Calculated properties

formula	space group	method	energy relative to the composition-weighted average of BaTiO3 and SrTiO3 in their Amm2 forms [meV/atom]
ordered Ba0.5Sr0.5TiO3	No. 44	GGA-PBE	9.378